formula  symmetry  case  functional  remark  formation energy [eV]
intermetallic Sr3Zn2Al7  #12  neutral missing aluminum atom (VAl) (7-fold site), supercell size: 36 atoms, reference: pure elements  SevenNet-l3i5 (machine-learned potential)  -  0.8
Y5Ni2Te (yttrium nickel telluride)  #69  neutral oxygen interstitial (O_i), supercell size: 32 atoms, reference: pure elements  HSE  doubtful: it includes the strain energy of another functional's geometry  -5.1
Sr2Pd4Sn3As (strontium palladium tin arsenide)  #115  neutral tin-on-palladium antisite (SnPd) (site 1 of 3), supercell size: 30 atoms, reference: pure elements  HSE  doubtful: it includes the strain energy of another functional's geometry  1.2
BaGa  P63/mmc  neutral Ga-on-Ba antisite, 24-atom cell, Ba-rich  optB88-vdW  doubtful: it includes the strain energy of another functional's geometry  0.5
BaZnS2O8  #147  neutral sulfur self-interstitial (S_i), supercell size: 36 atoms, reference: pure elements  GGA-PBEsol  -  3.2
ScZn2Ge (scandium zinc germanide)  #123  neutral zinc-on-scandium antisite (ZnSc), supercell size: 32 atoms, reference: pure elements  PET-OMat-S (machine-learned potential)  -  2.8
TiMo3Se4Te4  #156  neutral tellurium-on-selenium antisite (TeSe) (site 4 of 4), supercell size: 36 atoms, reference: pure elements  GGA-PBEsol  doubtful: it includes the strain energy of another functional's geometry  0.6
Ga5AlP6  Pmm2  neutral Al-on-P antisite (site 2 of 4), 24-atom cell, from the pure elements  MACE-MPA-0 (machine-learned potential)  -  2.0